First-principles data

DFT-PBEsol run on AlYO3 in Imma, No. 74 (remark: without LO-TO splitting) finished: ω_max(Γ) = 760 cm-1
DFT-PBE run on ordered CoGe0.5Si0.5 in P2_1/c, No. 14 finished: ρ = 7.274 g/cm³, mean nearest-neighbour distance = 2.298 angstrom, lattice constant a = 6.269 angstrom, unit cell dimension b = 6.006 angstrom, c-axis lattice parameter = 5.301 angstrom, β angle of the conventional unit cell = 90.04 deg